Computed values

Formula  Space group  Theory  Volume per atom [Å3/atom]
Cs$_2$RbIn$_6$  P4/mmm  DFT-r2SCAN  44.4
CuMn2WO6  P1  r2SCAN+U  11.3
TiTa$_2$O$_6$  C2/m  r2SCAN+U  11.5
Sr3Co2O5Br2  C2  r2SCAN+U+rVV10  18.7
WFeBi$_2$  C2/m  r2SCAN+rVV10  22.7
Ca$_3$TeSe$_2$  Cmcm  DFT-r2SCAN  29.7
Na2AlO(BO3)  P21/c  DFT-r2SCAN  12.5
Au$_2$AgGa  Pmc2$_1$  DFT-PBEsol  17.2
Co$_2$Ni$_6$Cu$_2$H$_5$  Cmmm  DFT-r2SCAN  8.2
MgZrV$_2$Ge$_2$  I4mm  DFT-PBEsol  16.5
SrIr$_5$Ge$_3$  P4/nmm  DFT-r2SCAN  16.6
ErO(SeH)  P4/nmm  r2SCAN+rVV10  15.8
HfTa2  I4/mmm  DFT-r2SCAN  19.5
HfRh$_4$In$_3$  I4/mmm  DFT-r2SCAN  16.6
Pt$_2$TiSiS$_6$  P6$_3$/mmc  r2SCAN+rVV10  17.6
Ca$_3$Co$_2$O$_5$  C2  r2SCAN+U  12.5